First-principles data

Compound, Method, Remark, Result
ZrSi2(021) (Cmcm)/Nd2O2Te(103) (I4/mmm) interface, r²SCAN+rVV10, this method failed a lab check: work of separation, work of separation per unit area 0.971 J/m^2
AlGaAs2(100) (P-4m2) [zincblende (110)]/SrZrO3(110) (Pm-3m) interface, r²SCAN+rVV10, -, work of separation per unit area 1.93 J/m^2; shortest distance across the interface 1.78 angstrom; interface dipole barrier 1.97 eV
BaMg2P2(0001) (P-3m1)/Ba4Sb2O(001) (I4/mmm) interface, r²SCAN+rVV10, -, work of separation per unit area 0.724 J/m^2; shortest distance across the interface 2.76 angstrom; interface dipole barrier 0.177 eV
C(0001) (P6_3/mmc)/BeAl2O4(010) (Pnma) interface, r²SCAN+rVV10, this method failed a lab check: work of separation, work of separation per unit area 0.329 J/m^2
Ir3Si(101) (I4/mcm)/Y2Si2O7(110) (C2/m) interface, r²SCAN+rVV10, this method failed a lab check: work of separation, work of separation per unit area 1.18 J/m^2
"Fddd TiGe2(010) on Fm-3m DyH2(110), fit 3", r²SCAN+rVV10, -, work of separation per unit area 1.75 J/m^2; shortest distance across the interface 1.82 angstrom; work function difference (TiGe2 minus DyH2) 2.83 eV
LaAsTe(001) (Pnma)/YOF(0001) (R-3m) interface, r²SCAN+rVV10, -, work of separation per unit area 0.536 J/m^2; shortest distance across the interface 2.38 angstrom; interface dipole barrier 0.961 eV
NbN(100) (Fm-3m)/CaS(100) (Fm-3m) interface, r²SCAN+rVV10, this method failed a lab check: work of separation, work of separation per unit area 0.815 J/m^2
"P63/mmc Be(10-11) on Pna21 BiInO3(100), fit 3", r²SCAN+rVV10, this method failed a lab check: work of separation, work of separation per unit area 2.31 J/m^2
Rh(100) (Fm-3m)/CuAl(001) (C2/m) interface, r²SCAN+rVV10, -, work of separation per unit area 4.73 J/m^2; shortest distance across the interface 2.34 angstrom; work function difference (Rh minus CuAl) 0.698 eV
In(001) (I4/mmm)/MgAu(100) (Pm-3m) interface, r²SCAN+rVV10, -, work of separation per unit area 1.91 J/m^2; shortest distance across the interface 2.94 angstrom; work function difference (In minus MgAu) -0.948 eV
Zn(0001) (P6_3/mmc)/Ag3AsS4(010) (Pmn2_1) interface, r²SCAN+rVV10, this method failed a lab check: work of separation, work of separation per unit area 0.729 J/m^2
AlSb(110) (F-43m)/BiOF(001) (P4/nmm) interface, r²SCAN+rVV10, -, work of separation per unit area 0.651 J/m^2; shortest distance across the interface 1.78 angstrom; interface dipole barrier 1.38 eV
CoGa3(001) (P4_2/mnm)/Ir3Ge7(100) (Im-3m) interface, r²SCAN+rVV10, -, work of separation per unit area 2.50 J/m^2; shortest distance across the interface 2.31 angstrom; work function difference (CoGa3 minus Ir3Ge7) 0.0717 eV
LiZnN(100) (F-43m)/ZrO2(11-1) (P2_1/c) interface, r²SCAN+rVV10, -, work of separation per unit area 1.07 J/m^2; shortest distance across the interface 1.89 angstrom; interface dipole barrier 0.200 eV
MoS2(0001) (R3m)/MoTe2(0001) (P6_3/mmc) interface, r²SCAN+rVV10, -, work of separation per unit area 0.327 J/m^2; shortest distance across the interface 3.67 angstrom; interface dipole barrier 0.114 eV
ScPd3(111) (Pm-3m)/Pt(111) (Fm-3m) interface, r²SCAN+rVV10, -, work of separation per unit area 4.31 J/m^2; shortest distance across the interface 2.78 angstrom; work function difference (ScPd3 minus Pt) -1.33 eV
GaAs(100) (F-43m)/Sr3Sn2O7(100) (Cmcm) interface, r²SCAN+rVV10, -, work of separation per unit area 1.06 J/m^2; shortest distance across the interface 1.91 angstrom; interface dipole barrier 2.71 eV
"ZrSiSe(001) (P4/nmm)/Cu(110) (Fm-3m) interface, fit 4", r²SCAN+rVV10, -, work of separation per unit area 1.40 J/m^2; shortest distance across the interface 2.30 angstrom; work function difference (ZrSiSe minus Cu) 0.389 eV
ScSe(100) (Fm-3m)/Ba2ZnO3(001) (C2/c) interface, r²SCAN+rVV10, this method failed a lab check: work of separation, work of separation per unit area 0.917 J/m^2
Pmmn CrSBr(001) on Pm-3m BaSnO3(110), r²SCAN+rVV10, -, work of separation per unit area 0.280 J/m^2; shortest distance across the interface 3.07 angstrom; interface dipole barrier -0.0586 eV
TmMg(100) (Pm-3m)/BaCu2S2(100) (Pnma) interface, r²SCAN+rVV10, this method failed a lab check: work of separation, work of separation per unit area 3.13 J/m^2
PtS(110) (P4_2/mmc)/CuBSe2(101) (I-42d) interface, r²SCAN+rVV10, -, work of separation per unit area 1.48 J/m^2; shortest distance across the interface 2.20 angstrom; interface dipole barrier 0.762 eV
P21/c La2SiO5(100) on R-3m RbHoSe2(10-14), r²SCAN+rVV10, -, work of separation per unit area 0.778 J/m^2; shortest distance across the interface 2.13 angstrom; interface dipole barrier -0.767 eV
ZrAl3(001) (I4/mmm)/CaF2(111) (Fm-3m) interface, r²SCAN+rVV10, this method failed a lab check: work of separation, work of separation per unit area 0.488 J/m^2
ZnGa2O4(111) (Fd-3m)/MoSe2(0001) (P6_3/mmc) interface, r²SCAN+rVV10, -, work of separation per unit area 0.814 J/m^2; shortest distance across the interface 2.34 angstrom; interface dipole barrier 0.728 eV
TaRu(111) (P4/mmm)/MoP2(111) (Cmc2_1) interface, r²SCAN+rVV10, -, work of separation per unit area 4.09 J/m^2; shortest distance across the interface 2.29 angstrom; work function difference (TaRu minus MoP2) -0.274 eV
YH2(111) (Fm-3m)/YPo(100) (Fm-3m) interface, r²SCAN+rVV10, -, work of separation per unit area 0.809 J/m^2; shortest distance across the interface 2.21 angstrom; work function difference (YH2 minus YPo) -0.457 eV
Zr5Si3(0001) (P6_3/mcm)/La2O2Se(0001) (P-3m1) interface, r²SCAN+rVV10, this method failed a lab check: work of separation, work of separation per unit area 1.76 J/m^2
CdCN2(11-20) (R-3m)/GaAs(110) (F-43m) interface, r²SCAN+rVV10, -, work of separation per unit area 0.988 J/m^2; shortest distance across the interface 2.02 angstrom; interface dipole barrier -0.918 eV
P-3m1 TiTe2(0001) on Pnma TiSi(001), r²SCAN+rVV10, -, work of separation per unit area 1.07 J/m^2; shortest distance across the interface 2.61 angstrom; work function difference (TiTe2 minus TiSi) 0.930 eV
"R-3m Sb2Te3(0001) on P21/m HfS3(001), fit 2", r²SCAN+rVV10, -, work of separation per unit area 0.295 J/m^2; shortest distance across the interface 3.74 angstrom; interface dipole barrier -0.0470 eV